Computed values

Within r²SCAN+rVV10, a free-standing (001) slab of antipolar orthorhombic (Pbca) HfO2 with 6 cation layers (indexed on a 10.0 × 5.2 × 5.0 Å cell, bare, doped with 1 La for Hf and 1 interstitial H per 52 Å² cell, dopants in the middle layers) (remark: not checked against measurements) is found to have a mean effective coordination number of La of 7.1, a mean bond length of La of 2.408 Å, a mean Bader charge of La of 2.17 e, a shortest distance from La to H of 2.59 Å and a mean change in the bond vectors far from the dopants of 0.05 Å. Within r²SCAN+rVV10, a freestanding ZrO2 membrane with (001) faces and 6 cation layers, derived from the monoclinic P21/c polymorph (dopants in the surface cation layer: 1 La for Zr and 1 interstitial H in a bare 2×1 cell of 54 Å²) (remark: not checked against measurements) is found to have a mean effective coordination number of La of 5.7, a mean bond length of La of 2.446 Å, a mean Bader charge of La of 2.22 e, a shortest distance from La to H of 2.97 Å and a mean change in the bond vectors far from the dopants of 0.05 Å.